DFT results

Formula; Symmetry; Method; Remark; Enthalpy of formation [eV per atom]
CsCuMnF6; C2/c; PBE+U; -; -2.59
CrZrN2; P4/mmm, No. 123; LDA; doubtful: it includes the strain energy of another functional's geometry; -1.29
ZrTi2N3; C2/c; PBEsol; -; -1.90
AuSn2Sb2; C222, No. 21; LDA; doubtful: it includes the strain energy of another functional's geometry; 0.01
Hf2NbMoC4; R3m, No. 160; rev-vdW-DF2; doubtful: it includes the strain energy of another functional's geometry; -0.68
AgCu3Co2Sn2; Amm2, No. 38; PBEsol; doubtful: it includes the strain energy of another functional's geometry; 0.10
Ba2PbSn3O9; P4/mmm, No. 123; PBEsol; doubtful: it includes the strain energy of another functional's geometry; -1.86
Y4ZnP4O; P-43m, No. 215; PBEsol; -; -1.56